Calculated properties

Within LDA, Au substituting for Cd in CdZnSi2P4 (I-4) (1 in 5) (remark: doubtful) is found to have a net μ_spin per cell of 0.235 μB and a largest atomic spin magnetic moment of 0.046 μB.

Within MGGAC, cobalt replacing zinc in zincblende zinc sulfide (25% Co substitution) is found to have a net μ_spin per cell of 2.997 μB and a largest atomic spin magnetic moment of 2.589 μB.

Within PBEsol, a neutral Sc vacancy in RbScCr2O8 (C2/m) (48-atom cell) (remark: doubtful: the cell, or its vacuum, may be too small for this result) is found to have a net μ_spin per cell of 1 μB and a largest atomic spin magnetic moment of 0.097 μB.

Within r²SCAN+D3(BJ), copper replacing cadmium (site 1 of 3) in monoclinic Cd5S3Se2 (C2) (substitution level 1/15) is found to have a net μ_spin per cell of 1 μB and a largest atomic spin magnetic moment of 0.373 μB.

Within HSE06, a neutral vacant lanthanum site in tetragonal BiLaO2Te (I4mm) (periodic cell with 25 atoms) is found to have a net μ_spin per cell of 1 μB.

Within PBEsol, neutral lanthanum on the titanium site in orthorhombic La2O7TiZr (Imma) (periodic cell with 44 atoms) (remark: doubtful: the moment doesn't fit the electron count, so bands are partly filled on this k-mesh) is found to have a net μ_spin per cell of 0.693 μB and a largest atomic spin magnetic moment of 0.129 μB.

Within PBEsol, a neutral Ti vacancy in SrTiF5 (C2/c) (28-atom cell) is found to have a net μ_spin per cell of 0.000 μB and a largest atomic spin magnetic moment of 0.000 μB.

A neutral Cd vacancy (site 1 of 6) in Cd6S4SeTe (P3m1) (36-atom cell) was studied in r²SCAN+D3(BJ)-ATM (remark: doubtful: the moment doesn't fit the electron count, so bands are partly filled on this k-mesh), where its net μ_spin per cell equals 1.039 μB and its largest atomic spin magnetic moment equals 0.239 μB.

Within r²SCAN+rVV10, a neutral vacant molybdenum site (next to 6 S) in hexagonal Mo3S6Te2W (P-6m2) (periodic cell with 36 atoms) (remark: doubtful) is found to have a net μ_spin per cell of 0.225 μB and a largest atomic spin magnetic moment of 0.051 μB.

Within PBEsol, Pb substituting for V in scheelite-type LuVO4 (I41/a) (1 in 4) is found to have a net μ_spin per cell of 1 μB and a largest atomic spin magnetic moment of 0.127 μB.

Within r²SCAN+rVV10, neutral yttrium on the radium site in tetragonal O6OsRa2Y (I4/mmm) (periodic cell with 40 atoms) (remark: not the ground state) is found to have a net μ_spin per cell of 11 μB and a largest atomic spin magnetic moment of 1.490 μB.

Within PBEsol, tantalum replacing zirconium (site 4 of 4) in trigonal C2SiZr (P3m1) (8.33% Ta substitution) (remark: doubtful) is found to have a net μ_spin per cell of 0.447 μB and a largest atomic spin magnetic moment of 0.043 μB.

Within AM05, cobalt replacing iron in cubic FeLiNbSn (F-43m) (substitution level 1/8) (remark: doubtful) is found to have a net μ_spin per cell of 0.301 μB and a largest atomic spin magnetic moment of 0.093 μB.

Sulfur replacing bromine in tetragonal Br4Cs2I2Pd (I4/mmm) (substitution level 1/16) was studied in PBEsol, where its net μ_spin per cell equals 1 μB and its largest atomic spin magnetic moment equals 0.401 μB.

Within r²SCAN+D4, a neutral vacant magnesium site (site 1 of 2) in rhombohedral Cd4Mg2Se7Zn (R3m) (periodic cell with 42 atoms) (remark: doubtful: the moment doesn't fit the electron count, so bands are partly filled on this k-mesh) is found to have a net μ_spin per cell of 1.75 μB and a largest atomic spin magnetic moment of 0.300 μB.

Fluorine replacing sulfur (next to 1 Mo and 2 W) in orthorhombic MoS2Se2W (Pmm2) (substitution level 1/8) was studied in MS-PBEl, where its net μ_spin per cell equals 1.001 μB and its largest atomic spin magnetic moment equals 0.740 μB.

Lead replacing mercury in stannite-type Cu2HgSiTe4 (substitution level 1/4) was studied in HSE06 (remark: doubtful), where its net μ_spin per cell equals 0.241 μB and its largest atomic spin magnetic moment equals 0.033 μB.

Within PBEsol, a neutral U-on-Ba antisite in Ba2UZnO6 (Fm-3m) (40-atom cell) is found to have a net μ_spin per cell of 4 μB.

Cd substituting for Cu in CuAlSe2 (P42/m) (1 in 8) was studied in LDA, where its net μ_spin per cell equals 1 μB and its largest atomic spin magnetic moment equals 0.546 μB.

Within PBEsol, Pb substituting for Ag in AgFeS2 (I-42d) (1 in 16) (remark: doubtful) is found to have a net μ_spin per cell of 0.152 μB and a largest atomic spin magnetic moment of 2.808 μB.

Within v2-sregTM, a neutral Sb vacancy (8-fold site) in KMg4Sb3 (P4/mmm) (32-atom cell) (remark: doubtful) is found to have a net μ_spin per cell of 0.494 μB and a largest atomic spin magnetic moment of 0.007 μB.

A neutral vacant calcium site in rhombohedral AsCaLaSe (R3m) (periodic cell with 28 atoms) was studied in r2SCAN, where its net μ_spin per cell equals 2 μB and its largest atomic spin magnetic moment equals 0.390 μB.

Within HSE06, thallium replacing mercury in hexagonal AsBrHg3S4 (P63mc) (substitution level 1/12) (remark: doubtful) is found to have a net μ_spin per cell of 0.000 μB and a largest atomic spin magnetic moment of 0.000 μB.

Gold replacing silicon (site 2 of 4) in triclinic silica (P1) (substitution level 1/8) was studied in r2SCAN, where its net μ_spin per cell equals 1 μB, its largest atomic spin magnetic moment equals 0.538 μB and its 50th-percentile optical transition energy equals 11.11 eV.